Calculated properties

r2SCAN run on NaPrMo2O8 (I-4), (123) surface finished: surface energy = 0.75 J m⁻²
HSE06 run on Ba2 O5 Sc2 (Ima2) finished: calculated minimum direct energy gap = 4.20 eV, calculated SOC-corrected band gap = 4.19 eV